Simulation summary

Formula; Symmetry; Theory; CBM spin splitting [eV]
SrCu3Mn4O12; Im-3; r2SCAN+U; 1.45